| crystal | symmetry | case | method | result |
|---|---|---|---|---|
| CsH2K | R3m | - | GGA-PBEsol | lowest optical phonon at the zone centre (negative if imaginary) 56.90 cm⁻¹; mean electronic relative permittivity 3.174; long-wavelength refractive index (mean over directions) 1.782; birefringence (extraordinary less ordinary index) 0.033 |
| Ga2SeSi | I-42d | biaxial ε∥ = +0.5%, (100) plane | r2SCAN0 | calculated smallest direct gap 2.656 eV |